Calculated properties

r²SCAN gives Sc3TiAl2O9 (P4/mmm, No. 123) (remark: doubtful) a density of electronic states g(E) within roughly 0.4 eV on either side of the Fermi level of 0.216 states/eV per atom.
PBE predicts that ordered NbAs0.5P0.5 (Cm, No. 8) has a density of electronic states g(E) within roughly 0.4 eV on either side of the Fermi level of 0.269 states/eV per atom.
PBEsol gives Ti3WSi8 (Amm2, No. 38) a density of electronic states g(E) within roughly 0.4 eV on either side of the Fermi level of 0.410 states/eV per atom.
r²SCAN predicts that ordered Hf2.5Zr2.5Pt3 (Amm2, No. 38) ((001) biaxial strain, ε = +0.5%) has a density of electronic states g(E) within roughly 0.4 eV on either side of the Fermi level of 0.823 states/eV per atom, a total energy per atom referenced to zero strain of 0.794 meV atom⁻¹ and an average in-plane stress (tensile positive) of 1.272 GPa.
PBEsol gives klockmannite copper monoselenide (P63/mmc, No. 194) (under 10 GPa) a density of electronic states g(E) within roughly 0.4 eV on either side of the Fermi level of 0.288 states/eV per atom.
PBE predicts that Fe13Co3 (P4/mmm) (-3% biaxial strain in the (001) plane) (remark: doubtful) has a density of electronic states g(E) within roughly 0.4 eV on either side of the Fermi level of 0.683 states/eV per atom.
PBE gives Ni5Cu3In4 (P3m1, No. 156) a density of electronic states g(E) within roughly 0.4 eV on either side of the Fermi level of 0.541 states/eV per atom.
PBE gives HfTi2VO8 (Cmmm, No. 65) (remark: doubtful: the average over energy may be far from the value at the Fermi level itself, and can even change the other way) a density of electronic states g(E) within roughly 0.4 eV on either side of the Fermi level of 0.264 states/eV per atom and a spin polarisation near the Fermi level of 94.44 %.
vdW-DF2 gives Sc8P3I3 (C2/m) (-0.5% uniaxial strain along [001]) a density of electronic states g(E) within roughly 0.4 eV on either side of the Fermi level of 0.842 states/eV per atom.
PBE gives Co4Cu3Al7 (P3m1) (+1.6% uniaxial strain along [11-20], other dimensions held) a density of electronic states g(E) within roughly 0.4 eV on either side of the Fermi level of 0.638 states/eV per atom, a spin polarisation near the Fermi level of -32.14 %, a maximum site-projected spin moment of 1.205 μ_B, a total energy per atom referenced to zero strain of 1.877 meV atom⁻¹ and a uniaxial stress σ (positive in tension) of 2.749 GPa.
PBE predicts that Mg14SiBi (Amm2, No. 38) ((001) biaxial strain, ε = +1.5%) has a density of electronic states g(E) within roughly 0.4 eV on either side of the Fermi level of 0.434 states/eV per atom, a total energy per atom referenced to zero strain of 2.229 meV atom⁻¹ and an average in-plane stress (tensile positive) of 1.065 GPa.
PBE gives ordered W0.5Mo0.5Al5 (P312, No. 149) (-1% uniaxial strain parallel to [11-20]) a density of electronic states g(E) within roughly 0.4 eV on either side of the Fermi level of 0.186 states/eV per atom, a total energy per atom referenced to zero strain of 1.127 meV atom⁻¹ and a uniaxial stress σ (positive in tension) of -2.292 GPa.